DFT results

PBEsol gives rhombohedral Al2InGaO6 [No. 146] (uniaxial strain ε = -1.6% along [11-20]) a lattice constant a of 5.025 Å, a lattice constant c of 13.39 Å, a density of 5.756 g/cm³, a mean distance to the nearest neighbour of 1.901 Å, a shortest distance from In to its first shell of neighbours of 2.063 Å and a longest distance from In to its first shell of neighbours of 2.304 Å. PBEsol gives cubic Ba2AlNbO6 (barium aluminum niobate) [No. 225] a static permittivity of 25.6.